Computed values

When CH/Ir(111) is calculated with rev-vdW-DF2, the net Bader charge of the adsorbate is -0.31 e, the ΔΦ (after minus before adsorption) at one adsorbate per 1.03 nm² is -0.23 eV and the wavenumber of the stiffest harmonic adsorbate mode is 3002 cm⁻¹.

When benzotriazole adsorbed on Si(111), with one H on each top Si atom (adsorbed without dissociation, 0.87/nm²) is calculated with r2SCAN+rVV10, the net Bader charge of the adsorbate is 0.00 e and the vacuum energy level shift on adsorption is 0.07 eV.

When EtOH adsorbed on a free monolayer of WS2 (coverage 0.72 per nm², intact) is calculated with r2SCAN+rVV10, the net Bader charge of the adsorbate is 0.00 e and the vacuum energy level shift on adsorption is -0.10 eV.

We ran r2SCAN+rVV10 on HfBr4 on the hydroxylated (-111) facet of monoclinic-phase HfO2 bearing both terminal (2.3 nm⁻²) and bridging (2.3 nm⁻²) OH (adsorbed without dissociation, 0.76/nm²) (remark: at best metastable, as a reacted form is lower in r2SCAN+rVV10; a bond of the surface opens) and found that its net Bader charge of the adsorbate is -0.07 e and its vacuum energy level shift on adsorption is 0.80 eV.

We ran rev-vdW-DF2 on Ir(CH2CHCH2)(CO) on the Al/Ir-terminated (110) surface of IrAl and found that its net Bader charge of the adsorbate is -0.86 e, its ΔΦ (after minus before adsorption) at one adsorbate per 1.02 nm² is -0.50 eV and its wavenumber of the stiffest harmonic adsorbate mode is 3121 cm⁻¹.

We ran r2SCAN+rVV10 on H2O2 adsorbed on amorphous Si3N4 with 4.3 NH2 and 4.3 NH per nm² (coverage 0.86 per nm², intact) (remark: one small patch, and a learned potential made the glass; the surface is metastable, as it has a lower form) and found that its net Bader charge of the adsorbate is -0.11 e and its vacuum energy level shift on adsorption is 0.53 eV.

We ran r2SCAN+rVV10 on SiF4 adsorbed on bare rutile TiO2(110) (coverage 0.87 per nm², intact) (remark: at best metastable, as a reacted form is lower in r2SCAN+rVV10) and found that its net Bader charge of the adsorbate is 0.00 e and its vacuum energy level shift on adsorption is -0.37 eV.

We ran rev-vdW-DF2 on the cyclic adsorbate cyclo[C(CHCH2)CCCHCH] on a Ru(10-15) slab and found that its net Bader charge of the adsorbate is -0.97 e, its ΔΦ (after minus before adsorption) at one adsorbate per 1.35 nm² is -0.43 eV and its wavenumber of the stiffest harmonic adsorbate mode is 3103 cm⁻¹.

We ran rev-vdW-DF2 on Al(C2H5)3 adsorbed on Al-terminated θ-CuAl2(001) precovered with 1.1 acac per nm² (1.83 nm² cell, acac: acetylacetonate) (remark: the surface itself rearranges; it may split as it lands) and found that its net Bader charge of the adsorbate is -0.30 e, its adsorbate-induced work function change is 0.01 eV and its wavenumber of the stiffest harmonic adsorbate mode is 2995 cm⁻¹.

When CHOH adsorbed on Si-terminated PtSi(011) (axes b < a < c) is calculated with rev-vdW-DF2, the net Bader charge of the adsorbate is -0.50 e, the ΔΦ (after minus before adsorption) at one adsorbate per 1.58 nm² is -0.14 eV and the wavenumber of the stiffest harmonic adsorbate mode is 3281 cm⁻¹.

When BH2 on Cl/Mo(110) at an Cl precoverage of 8.9 atoms/nm² (cell cross-section 1.12 nm^2) is calculated with rev-vdW-DF2 (remark: the layer rearranges into a higher form than its reference, and a lower one may exist), the net Bader charge of the adsorbate is -0.63 e, the adsorbate-induced work function change is -0.01 eV and the wavenumber of the stiffest harmonic adsorbate mode is 2502 cm⁻¹.

When adsorption system of NF2 on hydroxylated Al2O3(0001) (α phase), 15.3 bridging OH nm^-2 (adsorbed without dissociation, 0.73/nm²) is calculated with r2SCAN+rVV10, the net Bader charge of the adsorbate is -0.03 e, the vacuum energy level shift on adsorption is 0.04 eV and the unsigned net spin moment of the adsorbate by Hirshfeld population analysis is 0.97 μ_B.

When TiCpCl adsorbed on Si-terminated C49-TiSi2(021) (axes a < c < b) is calculated with rev-vdW-DF2 (remark: the surface itself rearranges), the net Bader charge of the adsorbate is 0.24 e, the ΔΦ (after minus before adsorption) at one adsorbate per 1.36 nm² is -0.48 eV and the wavenumber of the stiffest harmonic adsorbate mode is 3151 cm⁻¹.

We ran r2SCAN+rVV10 on SiH4 adsorbed on bare Au(111) (coverage 0.86 per nm², intact) (remark: the real surface's reconstruction is left out) and found that its net Bader charge of the adsorbate is 0.03 e and its work function shift upon adsorption is -0.25 eV.

When SiMe3(OMe) adsorbed on amorphous SiO2 with 2.1 OSiMe3 and 2.1 OH per nm² (coverage 0.69 per nm², intact) is calculated with r2SCAN+rVV10 (remark: one small patch, and a learned potential made the glass), the net Bader charge of the adsorbate is 0.04 e and the vacuum energy level shift on adsorption is -0.30 eV.

We ran r2SCAN+rVV10 on O2 on unpassivated, bare Pt(111) (adsorbed without dissociation, 0.94/nm²) (remark: the program warned about an electronic state) and found that its net Bader charge of the adsorbate is -0.69 e, its work function shift upon adsorption is 0.13 eV and its unsigned net spin moment of the adsorbate by Hirshfeld population analysis is 0.00 μ_B.